{"compound": "single W adatom on the Al(111) surface alloy with 25 at.% Si in the outermost layer", "method": "r2SCAN+rVV10", "remark": "the added element's arrangement is assumed", "nearest-neighbour distance to Si at the saddle point for the most facile hop [Å]": 2.32, "adatom z coordinate at the saddle point of the easiest hop, with the clean surface's topmost atom at z = 0 [Å]": 1.71, "magnitude of the adatom's Hirshfeld spin moment at the transition state of the lowest-barrier hop [μB]": 0.68}
{"compound": "a single B adatom on bare CoSi2(111), ending in a Si-Co-Si trilayer", "method": "r2SCAN+rVV10", "remark": "it lies within the top layers, so is no ordinary adatom", "nearest-neighbour distance to Si at the preferred adsorption site [Å]": 1.98, "adsorption height at the most stable site, measured from the clean surface's topmost atom [Å]": 0.22, "Bader charge at the lowest-energy site [e]": -0.90, "adatom local spin magnetic moment, magnitude, by Hirshfeld analysis at the energetically most favorable site [μB]": 0.00}